HSE06 on r2SCAN geometries gives an O atom (neighbours Ga at 1.86 Å (which has 4 O), Zn at 2.06 Å (5 O), Zn at 2.13 Å (4 O), Zn at 2.15 Å (4 O); 2.4 Å from the defect) at interstitial H (charge 0; as H on metal; nearest metals Zn at 1.7 Å, Zn at 1.7 Å, Zn at 2.6 Å, Zn at 2.7 Å and Zn at 3.0 Å) in amorphous InGaZnO4 (cooled at 270 K/ps) (remark: a learned potential made the glass; this form is never the stable one in HSE06) a net s spin on the atom (in its PAW sphere) of 0.005 electrons and a net p spin on the atom (in its PAW sphere) of 0.075 electrons.